Calculations on a (010) slab of AuSrSbSe3 (P21/m, no. 11) (4.0 Å thick layer) with HSE06 (remark: doubtful: it includes the strain energy of another functional's geometry) yield a surface energy per unit area of 0.24 J/m^2.